DFT results

bare (111)-oriented aluminum surface, Cl atom (in ClH2Si; bonded to Si, and to Al of the surface) of reacted SiH2Cl2 (split into ClH2Si (on Al) and Cl (on Al)), surface concentration Γ = 0.91 nm⁻² by r²SCAN ΔSCF on r²SCAN+rVV10 geometries (remark: not checked against measurements; other products may be lower) -> core-level Cl 2p3/2 binding-energy shift (relative to Cl bonded to Si in gaseous SiH2Cl2, after adding the adsorbate-free surface's work function) -3.01 eV, initial-state part of the Cl 2p3/2 shift (relative to Cl bonded to Si in gaseous SiH2Cl2, after adding the adsorbate-free surface's work function) -0.17 eV, final-state (screening) part of the Cl 2p3/2 shift (relative to Cl bonded to Si in gaseous SiH2Cl2, after adding the adsorbate-free surface's work function) -2.84 eV
single Ru atom on free-standing graphene with a C monovacancy whose 3 edge atoms are substituted by N by rev-vdW-DF2 on r²SCAN+rVV10 geometries (remark: the same calculation in r2SCAN+rVV10 missed its lab check) -> binding energy (at its deepest site, against the free atom, positive if bound) 5.27 eV, energy relative to the free atom (at the transition state for passing through) -2.30 eV, energy relative to an adatom on the pristine sheet (at its deepest site) -3.45 eV, energy relative to an adatom on the pristine sheet (at the transition state for passing through) -0.48 eV
a-InGaZnO₄ obtained at a quenching rate of 3 K ps⁻¹, Ga atom (neighbours O at 1.89, 1.90, 2.00 and 2.13 Å; H at 1.64 Å; nearest metal Zn at 2.87 Å; 1.64 Å from the defect) at interstitial H (charge -1; as H on metal; nearest metals Ga at 1.6 Å, Zn at 1.8 Å, Zn at 2.5 Å, Ga at 2.6 Å and Zn at 2.7 Å) by r²SCAN ΔSCF (remark: not checked against measurements; a learned potential made the glass; usually not the lowest form at this charge; without the cell's charged background, about 0.2 eV higher per unit of positive charge) -> core-level Ga 2p binding-energy shift (relative to its element's mean in the defect-free film) -0.18 eV
NH₃ adsorbed on Br-terminated Si(100)-(2×1) with one Br per dimer atom, coverage 0.85 × 10¹⁴ cm⁻², molecular state by HSE06-D3//r²SCAN+rVV10 (remark: not checked against measurements) -> adsorption energy (negative if bound) -0.18 eV